Calculated properties

* 4H-SiC–a-Ti₀.₇Si₀.₃O₁.₂₂N₀.₅₂ interface: dielectric-dependent PBE0 (remark: a learned potential made the glass) calculated insulator gap 3.911 eV
* GaN–a-Nb₀.₈Hf₀.₂O₂.₄ interface: dielectric-dependent PBE0 (remark: a learned potential made the glass) calculated insulator gap 5.139 eV
* GaN–a-B₀.₆Lu₀.₄O₁.₅ interface: dielectric-dependent PBE0 (remark: a learned potential made the glass) calculated insulator gap 7.642 eV
* GaN–a-Sn₀.₈Ga₀.₂O₁.₉ interface: dielectric-dependent PBE0 (remark: a learned potential made the glass) calculated insulator gap 3.062 eV